First-principles data

When Cu2Al3 [P-3m1] (+3.6% shear strain between [11-20] and [0001]) is calculated with EAM (force field), the strain energy per atom is 5.683 meV per atom and the stress in shear is 3.569 GPa.

We ran PBEsol on hexagonal TaNiSi [P-62m] (in the ZrNiSi lattice) (remark: doubtful) and found that its phonon resistivity ρph perpendicular to c at T = 300 K is 313.6 micro-ohm cm, its phonon resistivity ρph parallel to c at T = 300 K is 128.8 micro-ohm cm, its λe-ph is 1.015 and its electron mean free path λ (300 K) is 1.233 nm.

We ran r²SCAN+rVV10 on monoclinic Sn4SSeTe2 [Pm] (in the Ge4SSeTe2 lattice) (remark: without LO-TO splitting) and found that its top zone-centre optical mode is 268 cm^-1.

When monoclinic Al4BAs3Sb2 [Cm] (in the Ga4BAs3Sb2 lattice) is calculated with r2SCAN, the average nearest-neighbor distance is 2.351 Å and the ⟨d⟩ from the Al site to its 4 NNs is 2.509 Å.